[r2SCAN] TiCuAl6 (space group Cmmm), neutral Cu-on-Ti antisite, 32-atom cell, from the pure elements: formation energy = 1.80 eV
[MACE-MPA-0 (machine-learned potential)] tetragonal BeZnS2 (space group I-42d, #122), neutral vacancy on the zinc sublattice, 32-atom supercell, referenced to the pure elements: formation energy = 3.34 eV
[optB88-vdW] In6N3PAs2 (space group Cm), neutral In vacancy (site 6 of 6), 36-atom cell, from the pure elements (remark: doubtful: it includes the strain energy of another functional's geometry): formation energy = 1.90 eV
[mBEEF] trigonal In4Al2PAs5 (space group P3m1, #156), neutral antisite aluminum on the arsenic sublattice (site 5 of 5), 36-atom supercell, referenced to the pure elements (remark: doubtful: it includes the strain energy of another functional's geometry): formation energy = 2.82 eV
[SevenNet-0+D3(BJ) (machine-learned potential)] Bi2InSb3Te9 (space group P3m1), neutral F interstitial, 45-atom cell, from the pure elements: formation energy = -2.29 eV
[PBEsol] rhombohedral HfSeH2 (space group R3m, #160), neutral vacancy on the hydrogen sublattice (site 1 of 2), 32-atom supercell, referenced to the pure elements (remark: doubtful): formation energy = 0.71 eV
[r2SCAN+D3(BJ)-ATM] monoclinic Cd3Ga2HfO8 (space group Cm, #8), neutral vacancy on the oxygen sublattice (site 2 of 8), 28-atom supercell, referenced to the pure elements: formation energy = 5.38 eV
[PBEsol] triclinic Ca9In4N (space group P-1, #2), neutral vacancy on the calcium sublattice (11-fold site), 28-atom supercell, referenced to the pure elements: formation energy = 1.77 eV
[MACE-MPA-0 (machine-learned potential)] tetragonal HfRh2Cu (space group P4/mmm, #123), neutral antisite hafnium on the copper sublattice, 32-atom supercell, referenced to the pure elements: formation energy = -0.86 eV
[r2SCAN+D3(BJ)] In3Al2NP4 (space group Cm), neutral H interstitial, 30-atom cell, from the pure elements (remark: doubtful: it includes the strain energy of another functional's geometry): formation energy = 0.33 eV
[r2SCAN] orthorhombic Ag2SnGeTe4 (space group Fmm2, #42), neutral antisite silver on the germanium sublattice, 32-atom supercell, referenced to the pure elements: formation energy = 0.27 eV
[r2SCAN] hexagonal TaAl (space group P6_3/mmc, #194), neutral tantalum interstitial, 36-atom host supercell, Ta-rich regime (remark: doubtful): formation energy = 3.87 eV
[BEEF-vdW] trigonal HfCo3Al2 (space group P-3m1, #164), neutral vacancy on the cobalt sublattice (next to 4 Al and 4 Hf), 36-atom supercell, referenced to the pure elements (remark: doubtful: it includes the strain energy of another functional's geometry): formation energy = 0.73 eV
[r2SCAN+rVV10] orthorhombic InGaSb2 (space group C222, #21), neutral vacancy on the gallium sublattice (site 1 of 2), 36-atom supercell, referenced to the pure elements: formation energy = 0.50 eV
[MACE-MPA-0 (machine-learned potential)] cubic WRu2Zn (space group Fm-3m, #225), neutral antisite zinc on the tungsten sublattice, 32-atom supercell, referenced to the pure elements: formation energy = 0.00 eV
[HSE06] rhombohedral Sc2BiTe (space group R3m, #160), neutral vacancy on the tellurium sublattice, 28-atom supercell, referenced to the pure elements (remark: doubtful: it includes the strain energy of another functional's geometry): formation energy = 4.04 eV